DFT results

crystal & symmetry & method & calculated energy band gap [eV] \\
\hline
ScC2O4N2H4F & P4/n, #85 & hybrid DFT (HSE06) & 6.19 \\